{"formula": "NiSeTe", "sg": "P213", "case": "at 2.5 GPa", "xc": "DFT (r2SCAN)", "calculated band gap [eV]": 0.00}
{"formula": "CrB-type yttrium monosilicide", "sg": "Cmcm", "experimental value": "band gap 0 eV (metallic, no gap)", "xc": "TM", "calculated band gap [eV]": 0.00}
{"formula": "trigonal Ba2PbTe3", "sg": "P-3m1", "case": "+1% biaxial strain in the (0001) plane", "xc": "DFT (PBEsol)", "calculated band gap [eV]": 1.55}
{"formula": "tetragonal Ca2NiAu3Ga4", "sg": "P-4m2", "xc": "PBEsol+DMFT", "calculated band gap [eV]": 0.00}